First-principles data

compound	symmetry	system	functional	result	measured
Ti5MoFe6	Immm	-	WC	average DOS within approximately ±0.4 eV of the Fermi level 0.790 states/eV per atom; spin polarization ratio near the Fermi energy 39.57 %; maximum site-projected spin moment 0.618 μB	-
Mn3Co2Ni7	Pmmm	-	r2SCAN	calculated VBM–CBM gap 0.00 eV	-
tetragonal Zn₄Li₁₀O₉	P4₂/nmc	(001) in-plane biaxial strain of +1%	r2SCAN+D3(BJ)-ATM	calculated VBM–CBM gap 2.93 eV	-
Ni2B	I4/mcm	+1% uniaxial strain along [001]	HSEsol	calculated VBM–CBM gap 0.00 eV	unstrained Ni2B (I4/mcm): band gap 0 eV (metallic, no gap)
Pd2Au3In3	P-62m	-	r2SCAN	ΔHf -0.36 eV/atom	-
orthorhombic ZnAl₅Sr₄	Amm2	-	HSE06	V/N 29.2 A^3/atom	-
Sn4PbAs2	P1	-	HSE06	ΔHf 0.01 eV/atom	-
orthorhombic Al₆Ni₅	Immm	(001) in-plane biaxial strain of +2%	PBEsol	average DOS within approximately ±0.4 eV of the Fermi level 0.403 states/eV per atom; strain energy per atom 9.219 meV atom⁻¹; ⟨σ∥⟩ (tension positive) 5.679 GPa	-